formula & symmetry & case & experiment & functional & remark & result \\
\hline
TaPtSi & #62 & - & - & GAM & - & density of states N(E) averaged over approximately E$_{F}$ ± 0.4 eV 0.543 states/eV per atom \\
TiNiSi-type TiPtGe & - & - & - & r²SCAN & - & Debye temperature from elastic constants 357.1 K \\
Ni$_{2}$Ag$_{6}$In & #71 & - & - & MACE-MPA-0 (machine-learned potential) & - & lowest zone-center optical phonon frequency (negative if imaginary) 69.23 1/cm \\
Pb$_{2}$TiTaO$_{6}$ & #123 & - & - & r²SCAN & - & density of states N(E) averaged over approximately E$_{F}$ ± 0.2 eV 0.302 states/eV per atom \\
C$_{4}$N$_{5}$Se$_{3}$ & #2 & +2% (001) biaxial strain & - & r2SCAN+D3(BJ) & - & strain energy 1.542 meV/atom; average in-plane stress (tensile positive) 0.763 GPa \\
MgCr$_{3}$VS$_{8}$ & #160 & - & - & PET-OMat-S (machine-learned potential) & - & ΔH$_{f}$ -0.82 eV/atom \\
Na$_{4}$Li$_{4}$HfZrO$_{8}$ & #2 & - & - & MACE-MPA-0 (machine-learned potential) & without LO-TO splitting & highest-frequency Γ mode without LO–TO splitting 603 1/cm \\
PbZn4Te5 & I4/mmm & - & - & optPBE-vdW & - & ΔH$_{f}$ -0.18 eV/atom \\
CuHg$_{2}$AlSe$_{4}$ & #121 & - & - & PBEsol & - & Voigt–Reuss–Hill shear modulus 19.71 GPa; Hill-averaged Young's modulus 53.32 GPa; C$_{11}$ 75.58 GPa; C$_{12}$ 51.28 GPa; C$_{13}$ 53.20 GPa; C$_{33}$ 77.59 GPa \\
Pd$_{2}$Au$_{8}$InSn & #2 & -1.5% (001) biaxial strain & - & r²SCAN & - & computed bandgap energy 0.00 eV \\
Rh$_{2}$Si$_{2}$U & Fmmm & +2.25% biaxial strain in the (110) plane & unstrained Rh2Si2U (ThCr2Si2 type, I4/mmm): ordered moment 2 μB (for U) & LDA & - & density of states N(E) averaged over approximately E$_{F}$ ± 0.4 eV 1.614 states/eV per atom; largest on-site spin moment 1.700 Bohr magnetons \\
CuAl2-type FeGe$_{2}$ & - & - & - & PBEsol+DMFT & - & max. long-lived d moment (PM state) 0.789 Bohr magnetons; largest instantaneous d-electron local moment 1.826 Bohr magnetons; quasiparticle mass renormalisation 2.277 \\
Fe$_{7}$Co$_{5}$PtNi & #99 & pressure: 5 GPa & - & PBEsol & - & magnetic moment 2.01 μB per atom \\
V$_{5}$Ru & #123 & - & - & SCAN & - & computed bandgap energy 0.00 eV \\
LaNi & Cmcm & +2% biaxial strain in the (001) plane, other dimensions held & - & CHGNet 0.3.0 (machine-learned potential) & - & strain energy 4.843 meV/atom; average in-plane stress (tensile positive) 1.651 GPa \\
Ni$_{2}$In$_{3}$ & #164 & +0.75% strain applied along the [11$\bar{2}$0] axis & - & r²SCAN & - & strain averaged over the two transverse directions -0.219 % \\
TaP & #63 & +2% (001) biaxial strain & - & PBEsol & - & reflectivity at 589 nm 53.59 %; RI at 589 nm 3.506; RI at 193 nm 2.239; k (193 nm) 2.566 \\
cubic perovskite RbCaH$_{3}$ & - & +1.6% (001) biaxial strain & - & HSE03 & - & computed bandgap energy 4.20 eV \\
MgCd$_{5}$Se$_{2}$Te$_{4}$ & #156 & - & - & PET-OMat-S (machine-learned potential) & - & bulk elastic modulus 37 GPa \\
ScPt$_{2}$Zn & #225 & - & - & LDA & - & volume per atom 15.1 A^3/atom \\
MnNiCl$_{6}$ & #162 & - & - & PBEsol & - & largest on-site spin moment 2.723 Bohr magnetons \\
Nb$_{3}$Ru$_{6}$Ti$_{2}$Al & #71 & - & - & r²SCAN & - & volume per atom 14.9 A^3/atom \\
YTaO$_{4}$ & #4 & - & - & PBEsol & - & m$_{e}$* 1.38 m0 \\
Y$_{3}$PdAg$_{2}$ & #123 & - & - & PET-OMat-S (machine-learned potential) & - & lowest zone-center optical phonon frequency (negative if imaginary) 55.96 1/cm \\
LiSbO$_{2}$ & #11 & - & - & rev-vdW-DF2 & doubtful & m$_{e}$* 0.90 m0 \\
BaMg$_{2}$AsBi & #8 & ordered Cm structure with 61% unlike-atom pairs & - & r²SCAN & - & directionally averaged hole effective mass (harmonic mean) 0.243 m0; ΔE relative to the Cm ordered structure (50% unlike pairs) -9.113 meV/atom \\
OsNiF$_{6}$ & #148 & - & - & r²SCAN & - & computed bandgap energy 0.00 eV \\
FeAu2In & Pmmm & - & - & HSE03 & - & volume per atom 17.6 A^3/atom \\
C$_{24}$H$_{14}$N$_{2}$O$_{2}$Se$_{2}$ & #14 & - & - & revTPSS & doubtful: it includes the strain energy of another functional's geometry & ΔH$_{f}$ -0.02 eV/atom \\
gahnite (ZnAl$_{2}$O$_{4}$) & - & +2.4% (111) biaxial strain & - & HSE06 & - & m$_{e}$* 0.35 m0 \\
ZnS & #186 & +0.75% strain applied along the [1$\bar{1}$00] axis & unstrained ZnS (zincblende, F-43m): band gap 3.8 eV (direct) & LDA & - & computed bandgap energy 2.09 eV \\
LiScZr2O6 & R3 & - & - & vdW-DF & - & m$_{e}$* 2.57 m0 \\